Calculated properties

With vdW-DF2, we obtain for AuCu$_2$Zn intermetallic (Pmm2) a near-Fermi-level density of states (DOS, window half-width ≈ 0.4 eV) of 0.283 states/eV per atom.
Calculations on Hf$_2$SnSb$_3$ (hafnium tin antimonide) (P-4m2) with HSE12s yield a near-Fermi-level density of states (DOS, window half-width ≈ 0.4 eV) of 0.304 states/eV per atom.
With SOGGA, we obtain for the neutral Ge$_\text{i}$ defect in SrMgZn$_2$Ge$_2$ (strontium magnesium zinc germanide) (P-3m1) (24-atom supercell) a near-Fermi-level density of states (DOS, window half-width ≈ 0.4 eV) of 0.293 states/eV per atom.
With BEEF-vdW, we obtain for the Ga$_\text{Ge}$ defect in MoTi$_2$Ge$_2$Si$_4$ (C222) (1/8 substitution) a near-Fermi-level density of states (DOS, window half-width ≈ 0.4 eV) of 0.338 states/eV per atom.
With HSE06, we obtain for CaGa$_4$ intermetallic (P-1) a near-Fermi-level density of states (DOS, window half-width ≈ 0.4 eV) of 0.166 states/eV per atom.
With HISS, we obtain for HfSnPt$_2$Se$_8$ (hafnium tin platinum selenide) (P-1) a near-Fermi-level density of states (DOS, window half-width ≈ 0.4 eV) of 0.098 states/eV per atom.
With HISS, we obtain for V$_{12}$Pt$_3$As (vanadium platinum arsenide) (Pmmm) (remark: doubtful: the average over energy may be far from the value at the Fermi level itself, and can even change the other way) a near-Fermi-level density of states (DOS, window half-width ≈ 0.4 eV) of 0.534 states/eV per atom.
With LDA, we obtain for the Ge$_\text{Al}$ defect in TiCu$_2$Al intermetallic (Fm-3m) (1/8 substitution) a near-Fermi-level density of states (DOS, window half-width ≈ 0.4 eV) of 0.502 states/eV per atom.